* tetragonal K2BiNbO6 (space group P4/mmm, No. 123): DFT (PBEsol) (remark: doubtful) density of states within about 0.2 eV of the Fermi level 0.157 states/eV per atom